Computed values

compound; space group; case; functional; result
Hf6CuTe2; P-62m, no. 189; -; PET-OMAD-S (machine-learned potential); cell volume per atom 20.2 Å³ per atom
SrIr2B2; Fddd; C substituting for B, 1 in 12; optB88-vdW; density of states N(E) averaged over approximately E_F ± 0.4 eV 0.209 states/eV per atom
BaAuNiSn2; P4/nmm; -; DFT-PBEsol; bulk modulus B 76 GPa
FeCo2Ni2; R3m; (11-20) surface, 6.1 Å film; DFT-PBEsol; workfunction 4.50 eV